Calculated properties

According to r²SCAN, monoclinic Fe$_2$Hf$_3$Sc$_2$ (C2/m) has a bare plasma frequency ω$_{pl}$ of 2.26 eV, a r.m.s. Fermi speed of 2.20 ×10⁵ m/s, a ρ$_{0λ}$ product of 22.5 ×10⁻¹⁶ Ω m², an ω$_p$,min of 1.40 eV, a ħω_p (max) of 2.72 eV and a best-axis ρλ of 16.2 ×10⁻¹⁶ Ω m².
According to r²SCAN, monoclinic Ga$_4$Ni$_2$Ti$_3$ (C2/m) has a bare plasma frequency ω$_{pl}$ of 2.34 eV, a r.m.s. Fermi speed of 2.43 ×10⁵ m/s, a ρ$_{0λ}$ product of 24.2 ×10⁻¹⁶ Ω m², an ω$_p$,min of 2.08 eV, a ħω_p (max) of 2.71 eV and a best-axis ρλ of 18.2 ×10⁻¹⁶ Ω m².
According to r²SCAN, tetragonal AgGaLa$_4$ (P4/mcc) has a bare plasma frequency ω$_{pl}$ of 2.89 eV, a r.m.s. Fermi speed of 2.96 ×10⁵ m/s, a ρ$_{0λ}$ product of 19.2 ×10⁻¹⁶ Ω m², an ω$_p$,min of 2.22 eV, a ħω_p (max) of 3.90 eV and a best-axis ρλ of 11.0 ×10⁻¹⁶ Ω m².
According to r²SCAN+rVV10, orthorhombic GeNbTe$_4$ (Cmc2$_1$) has a bare plasma frequency ω$_{pl}$ of 1.96 eV, a r.m.s. Fermi speed of 2.79 ×10⁵ m/s, a ρ$_{0λ}$ product of 38.9 ×10⁻¹⁶ Ω m², an ω$_p$,min of 1.56 eV, a ħω_p (max) of 2.41 eV and a best-axis ρλ of 26.9 ×10⁻¹⁶ Ω m².
At the r²SCAN level, hexagonal BCaNi$_3$Pt (P6/mmm) shows a bare plasma frequency ω$_{pl}$ of 3.33 eV, a r.m.s. Fermi speed of 3.86 ×10⁵ m/s, a ρ$_{0λ}$ product of 18.4 ×10⁻¹⁶ Ω m², an ω$_p$,min of 3.03 eV, a ħω_p (max) of 3.85 eV and a best-axis ρλ of 13.3 ×10⁻¹⁶ Ω m².
According to r²SCAN, orthorhombic CoCuZr (Cmcm) has a bare plasma frequency ω$_{pl}$ of 4.00 eV, a r.m.s. Fermi speed of 3.42 ×10⁵ m/s, a ρ$_{0λ}$ product of 11.7 ×10⁻¹⁶ Ω m², an ω$_p$,min of 3.59 eV, a ħω_p (max) of 4.27 eV and a best-axis ρλ of 9.56 ×10⁻¹⁶ Ω m².
At the r²SCAN level, Ti6Al7 (R-3m) shows a bare plasma frequency ω$_{pl}$ of 1.55 eV, a r.m.s. Fermi speed of 1.67 ×10⁵ m/s, a ρ$_{0λ}$ product of 37.6 ×10⁻¹⁶ Ω m², an ω$_p$,min of 1.06 eV, a ħω_p (max) of 1.75 eV and a best-axis ρλ of 30.9 ×10⁻¹⁶ Ω m².
According to r²SCAN, orthorhombic Cu$_3$Pd$_4$Pt (Immm) has a bare plasma frequency ω$_{pl}$ of 4.20 eV, a r.m.s. Fermi speed of 3.42 ×10⁵ m/s, a ρ$_{0λ}$ product of 11.4 ×10⁻¹⁶ Ω m², an ω$_p$,min of 3.19 eV, a ħω_p (max) of 5.11 eV and a best-axis ρλ of 7.94 ×10⁻¹⁶ Ω m².
At the r²SCAN level, hexagonal GaNi$_3$Y$_2$ (P6$_3$/mmc) shows a bare plasma frequency ω$_{pl}$ of 3.25 eV, a r.m.s. Fermi speed of 3.05 ×10⁵ m/s, a ρ$_{0λ}$ product of 15.3 ×10⁻¹⁶ Ω m², an ω$_p$,min of 2.62 eV, a ħω_p (max) of 4.24 eV and a best-axis ρλ of 9.34 ×10⁻¹⁶ Ω m².
At the r²SCAN level, cubic Ru$_3$Y$_4$ (I-43m) shows a bare plasma frequency ω$_{pl}$ of 4.52 eV, a r.m.s. Fermi speed of 6.03 ×10⁵ m/s and a ρ$_{0λ}$ product of 15.2 ×10⁻¹⁶ Ω m².
At the r²SCAN level, CaAuSi (Imm2) shows a bare plasma frequency ω$_{pl}$ of 3.74 eV, a r.m.s. Fermi speed of 6.08 ×10⁵ m/s, a ρ$_{0λ}$ product of 23.2 ×10⁻¹⁶ Ω m², an ω$_p$,min of 3.54 eV, a ħω_p (max) of 3.87 eV and a best-axis ρλ of 18.5 ×10⁻¹⁶ Ω m².
According to r²SCAN, orthorhombic Ag$_5$Ge (Cmmm) has a bare plasma frequency ω$_{pl}$ of 6.76 eV, a r.m.s. Fermi speed of 10.2 ×10⁵ m/s, a ρ$_{0λ}$ product of 11.3 ×10⁻¹⁶ Ω m², an ω$_p$,min of 6.43 eV, a ħω_p (max) of 7.21 eV and a best-axis ρλ of 10.2 ×10⁻¹⁶ Ω m².
According to r²SCAN, ScZrAs2 (I41/amd) has a bare plasma frequency ω$_{pl}$ of 4.45 eV, a r.m.s. Fermi speed of 6.13 ×10⁵ m/s, a ρ$_{0λ}$ product of 16.4 ×10⁻¹⁶ Ω m², an ω$_p$,min of 3.47 eV, a ħω_p (max) of 4.87 eV and a best-axis ρλ of 14.2 ×10⁻¹⁶ Ω m².
At the r²SCAN level, Sc3Sn (P63/mmc) shows a bare plasma frequency ω$_{pl}$ of 2.61 eV, a r.m.s. Fermi speed of 3.56 ×10⁵ m/s, a ρ$_{0λ}$ product of 27.4 ×10⁻¹⁶ Ω m², an ω$_p$,min of 2.46 eV, a ħω_p (max) of 2.68 eV and a best-axis ρλ of 26.6 ×10⁻¹⁶ Ω m².
According to r²SCAN, hexagonal Au$_5$La (P6/mmm) has a bare plasma frequency ω$_{pl}$ of 5.08 eV, a r.m.s. Fermi speed of 7.44 ×10⁵ m/s, a ρ$_{0λ}$ product of 15.5 ×10⁻¹⁶ Ω m², an ω$_p$,min of 3.75 eV, a ħω_p (max) of 7.01 eV and a best-axis ρλ of 8.77 ×10⁻¹⁶ Ω m².
According to r²SCAN, rhombohedral Ga$_2$La$_2$Zn$_{15}$ (R-3m) has a bare plasma frequency ω$_{pl}$ of 4.29 eV, a r.m.s. Fermi speed of 7.41 ×10⁵ m/s, a ρ$_{0λ}$ product of 20.8 ×10⁻¹⁶ Ω m², an ω$_p$,min of 4.04 eV, a ħω_p (max) of 4.77 eV and a best-axis ρλ of 17.7 ×10⁻¹⁶ Ω m².
According to r²SCAN, YPd6Ge (P4/mmm) has a bare plasma frequency ω$_{pl}$ of 3.74 eV, a r.m.s. Fermi speed of 5.46 ×10⁵ m/s, a ρ$_{0λ}$ product of 21.8 ×10⁻¹⁶ Ω m², an ω$_p$,min of 3.52 eV, a ħω_p (max) of 4.15 eV and a best-axis ρλ of 17.8 ×10⁻¹⁶ Ω m².
At the r²SCAN+rVV10 level, monoclinic Se$_5$SnY$_5$ (C2/m) shows a bare plasma frequency ω$_{pl}$ of 2.68 eV, a r.m.s. Fermi speed of 6.12 ×10⁵ m/s, a ρ$_{0λ}$ product of 42.8 ×10⁻¹⁶ Ω m², an ω$_p$,min of 2.37 eV, a ħω_p (max) of 3.12 eV and a best-axis ρλ of 32.6 ×10⁻¹⁶ Ω m².
According to r²SCAN, tetragonal CInMgY$_2$ (P4/mmm) has a bare plasma frequency ω$_{pl}$ of 3.89 eV, a r.m.s. Fermi speed of 4.65 ×10⁵ m/s, a ρ$_{0λ}$ product of 15.8 ×10⁻¹⁶ Ω m², an ω$_p$,min of 3.57 eV, a ħω_p (max) of 4.46 eV and a best-axis ρλ of 11.8 ×10⁻¹⁶ Ω m².
According to r²SCAN, orthorhombic NSc$_2$Zr (Immm) has a bare plasma frequency ω$_{pl}$ of 3.34 eV, a r.m.s. Fermi speed of 3.27 ×10⁵ m/s, a ρ$_{0λ}$ product of 15.0 ×10⁻¹⁶ Ω m², an ω$_p$,min of 2.73 eV, a ħω_p (max) of 3.84 eV and a best-axis ρλ of 12.0 ×10⁻¹⁶ Ω m².
According to r²SCAN, tetragonal Ir$_4$MgSi$_6$ (I-42m) has a bare plasma frequency ω$_{pl}$ of 3.22 eV, a r.m.s. Fermi speed of 7.44 ×10⁵ m/s, a ρ$_{0λ}$ product of 36.0 ×10⁻¹⁶ Ω m², an ω$_p$,min of 1.69 eV, a ħω_p (max) of 3.76 eV and a best-axis ρλ of 26.3 ×10⁻¹⁶ Ω m².
According to r²SCAN, rhombohedral AuLaPd$_2$ (R-3m) has a bare plasma frequency ω$_{pl}$ of 4.86 eV, a r.m.s. Fermi speed of 7.09 ×10⁵ m/s, a ρ$_{0λ}$ product of 15.0 ×10⁻¹⁶ Ω m², an ω$_p$,min of 3.40 eV, a ħω_p (max) of 5.45 eV and a best-axis ρλ of 12.2 ×10⁻¹⁶ Ω m².
According to r²SCAN, tetragonal Ga$_2$Pd$_5$Yb (I4/mmm) has a bare plasma frequency ω$_{pl}$ of 3.62 eV, a r.m.s. Fermi speed of 2.58 ×10⁵ m/s, a ρ$_{0λ}$ product of 15.9 ×10⁻¹⁶ Ω m², an ω$_p$,min of 3.26 eV, a ħω_p (max) of 3.79 eV and a best-axis ρλ of 15.2 ×10⁻¹⁶ Ω m².
At the r²SCAN level, tetragonal Ga$_2$Ti$_3$W (P4/mmm) shows a bare plasma frequency ω$_{pl}$ of 2.86 eV, a r.m.s. Fermi speed of 3.39 ×10⁵ m/s, a ρ$_{0λ}$ product of 21.5 ×10⁻¹⁶ Ω m², an ω$_p$,min of 1.83 eV, a ħω_p (max) of 3.26 eV and a best-axis ρλ of 17.1 ×10⁻¹⁶ Ω m².
At the r²SCAN level, tetragonal Ag$_3$AlBa$_2$Ge$_4$ (P-4m2) shows a bare plasma frequency ω$_{pl}$ of 4.08 eV, a r.m.s. Fermi speed of 6.45 ×10⁵ m/s, a ρ$_{0λ}$ product of 21.0 ×10⁻¹⁶ Ω m², an ω$_p$,min of 2.18 eV, a ħω_p (max) of 4.76 eV and a best-axis ρλ of 16.2 ×10⁻¹⁶ Ω m².
According to r²SCAN, rhombohedral Co$_2$H$_6$PaV (R-3m) has a bare plasma frequency ω$_{pl}$ of 1.60 eV, a r.m.s. Fermi speed of 1.96 ×10⁵ m/s, a ρ$_{0λ}$ product of 40.7 ×10⁻¹⁶ Ω m², an ω$_p$,min of 1.25 eV, a ħω_p (max) of 1.75 eV and a best-axis ρλ of 34.8 ×10⁻¹⁶ Ω m².
At the r²SCAN level, tetragonal Ag$_2$GaMgS$_4$ (I-4) shows a bare plasma frequency ω$_{pl}$ of 1.59 eV, a r.m.s. Fermi speed of 1.65 ×10⁵ m/s, a ρ$_{0λ}$ product of 37.0 ×10⁻¹⁶ Ω m², an ω$_p$,min of 1.55 eV, a ħω_p (max) of 1.61 eV and a best-axis ρλ of 34.0 ×10⁻¹⁶ Ω m².
According to r²SCAN, monoclinic CrGaV$_4$ (C2/m) has a bare plasma frequency ω$_{pl}$ of 1.90 eV, a r.m.s. Fermi speed of 1.71 ×10⁵ m/s, a ρ$_{0λ}$ product of 25.2 ×10⁻¹⁶ Ω m², an ω$_p$,min of 1.66 eV, a ħω_p (max) of 2.27 eV and a best-axis ρλ of 18.4 ×10⁻¹⁶ Ω m².
According to r²SCAN, cubic GaHfNiRu (F-43m) has a bare plasma frequency ω$_{pl}$ of 4.28 eV, a r.m.s. Fermi speed of 4.16 ×10⁵ m/s, a ρ$_{0λ}$ product of 12.2 ×10⁻¹⁶ Ω m² and a spin polarisation of the current of 36 %.
At the r²SCAN level, orthorhombic CuIr$_2$Si$_3$Sr$_2$ (Amm2) shows a bare plasma frequency ω$_{pl}$ of 2.90 eV, a r.m.s. Fermi speed of 3.81 ×10⁵ m/s, a ρ$_{0λ}$ product of 24.6 ×10⁻¹⁶ Ω m², an ω$_p$,min of 2.78 eV, a ħω_p (max) of 3.06 eV and a best-axis ρλ of 22.4 ×10⁻¹⁶ Ω m².
According to r²SCAN, tetragonal LaMn$_2$Si$_2$ (I4/mmm) has a bare plasma frequency ω$_{pl}$ of 2.47 eV, a r.m.s. Fermi speed of 2.76 ×10⁵ m/s, a ρ$_{0λ}$ product of 22.7 ×10⁻¹⁶ Ω m², an ω$_p$,min of 2.23 eV, a ħω_p (max) of 2.90 eV and a best-axis ρλ of 17.0 ×10⁻¹⁶ Ω m².
According to r²SCAN, orthorhombic B$_2$Ir$_2$Y (Fddd) has a bare plasma frequency ω$_{pl}$ of 4.18 eV, a r.m.s. Fermi speed of 4.83 ×10⁵ m/s, a ρ$_{0λ}$ product of 15.1 ×10⁻¹⁶ Ω m², an ω$_p$,min of 3.41 eV, a ħω_p (max) of 5.20 eV and a best-axis ρλ of 9.52 ×10⁻¹⁶ Ω m².